{"compound": "Au2Hf2N3PRb2", "space_group": "Fmm2, no. 42", "method": "vdW-DF-cx", "formation enthalpy [eV/atom]": -0.64}
{"compound": "Ag6STeI2", "space_group": "C2", "system": "-1.5% uniaxial strain along [001]", "method": "PBE", "unit-cell edge length a [Å]": 7.204, "b-axis lattice constant [Å]": 7.416, "cell length c [Å]": 10.06, "ρ [g/cm3]": 6.558, "mean nearest-neighbour distance [Å]": 2.688, "smallest first-neighbour distance of silver [Å]": 2.531}
{"compound": "Ni2SnBi", "space_group": "P-6m2", "system": "at 8 GPa", "method": "r2SCAN", "average DOS within approximately ±0.4 eV of the Fermi level [states/eV per atom]": 0.479}
{"compound": "ordered InCl0.5Br0.5", "space_group": "P4/mmm, no. 123", "method": "WC", "lowest ω_opt(Γ) (< 0 if imaginary) [cm⁻¹]": 19.12}